wurtzite gallium nitride in P63mc, As substituting for N complexed with B substituting for Ga, charge +4, C1 symmetry, local vibrational mode: the 2nd highest of 5 found about its light atoms | RPBE at r2SCAN's lattice (remark: further local modes may be missing) | vibrational frequency in the harmonic approximation 974 cm-1